Q: What does rev-vdW-DF2 give for Sr2Pb2O3S (space group Fmm2) (biaxially strained by +1.6% in the (001) plane)?
A: The V/N is 21 Å³ per atom.

Q: What does revPBE give for CdGe2I6 (space group P-3m1)?
A: The calculated bandgap energy is 1.9 eV.